Simulation summary

Task: estimate the r²SCAN+U result for Ni12Fe7O24 (C2/m).
Answer: mass density 5.66 g/cm^3, signed distance to the hull of all other phases (positive above) 23 meV/atom and D(E_F) 0.20 per eV per atom

Q: What does DFT (PBE) give for Nd5As2Te (I4/mcm) (remark: 4f moments left out)?
A: The magnetic moment is 0.0 μB per atom.

Task: estimate the r²SCAN+U result for Li3FeSiO5 (P1).
Answer: calculated smallest valence-to-conduction band separation at the same k-point 2.27 eV

Task: estimate the DFT (r2SCAN) result for ScWBe2B2 (P-3m1).
Answer: formation energy from the elements -0.4 eV/atom

Task: estimate the DFT (PBE) result for CaY2Te4 (R-3m).
Answer: formation energy from the elements -1.5 eV/atom

Q: What does PET-MAD, harmonic (on a structure that the potential relaxed and DFT didn't) give for La3O4 (P-3m1)?
A: The wavenumber of the lowest-lying q = 0 optical phonon computed with an ML potential (negative for an unstable mode) is 36 cm-1, the MLIP highest zone-center phonon frequency without the non-analytical correction is 485 cm-1, the lowest vibrational wavenumber among modes that double the unit cell (machine-learned force field, negative when imaginary) is 19 cm-1, the imaginary soft-mode frequency from an ML potential (most negative value, 0 if none) is 0 cm-1, the maximum phonon frequency (machine-learning potential) is 496 cm-1 and the ⟨ω_ph⟩ (ML potential) is 240 cm-1.

Task: estimate the the Bethe-Salpeter equation (on r²SCAN's bands) result for lithium fluorosilicate (P312).
Answer: BSE-calculated electron–hole binding energy of the lowest-lying spin-singlet exciton 2.209 eV, E(first bright exciton) − E(S_1) 0.000 meV, energy spacing from the lowest singlet exciton (S_1) to the first nondark one 0.000 meV, total oscillator strength f_tot of the first bright exciton 0.14 per nm³, lowest bright exciton oscillator strength for optimally polarised light 0.2 per nm³ and energy of the lowest singlet exciton relative to the lowest triplet 372.9 meV

Q: What does DFT (r2SCAN) give for YBiThO6 (P1)?
A: The shear modulus is 70 GPa and the tensile modulus is 183 GPa.

Q: What does DFT (PBE) give for ZrIrSi (Pnma) (non-spin-polarized)?
A: The mass density is 10.63 g/cm^3, the cohesive energy per atom is 7.16 eV/atom and the D(E_F) is 0.63 per eV per atom.

Task: estimate the r²SCAN+U result for Li4NiSbO6 (C2).
Answer: atomic volume 9 A^3/atom

Q: What does r²SCAN linear response give for Mn3Fe2Se6 (C222) (transition: Curie)?
A: The Curie-Weiss temperature from linear response is -1212 K.

Task: estimate the r²SCAN+U result for LiMg2FeO4 (I4/mmm).
Answer: atomic volume 9 A^3/atom

Task: estimate the r²SCAN+rVV10 result for NaZn2InS4 (R-3m).
Answer: formation energy from the elements -1.0 eV/atom

Q: What does DFT (r2SCAN) give for Rb3Ir4Te8 (P2/m)?
A: The magnetic moment is 0.0 μB per atom.

Q: What does r²SCAN+D3 give for ordered Cl2BrO (C2)?
A: The mass density is 2.48 g/cm^3.

Task: estimate the DFT (PBE) result for RbPdCrF6 (F-43m).
Answer: atomic volume 16 A^3/atom